Simulation summary

| compound | space group | system | method | remark | mean electron effective mass [m_e] |
|---|---|---|---|---|---|
| Mo2S3Se | Pm | - | rev-vdW-DF2 | doubtful | 0.64 |
| chromium bromide (CrBr3) | - | freestanding sheet | PBE | doubtful | 6.54 |
| ZrHfGe2O8 | Cm | - | PBE | - | 0.55 |
| indium gallium scandium oxide (InGaSc2O6) | R3 | - | PBE | - | 0.38 |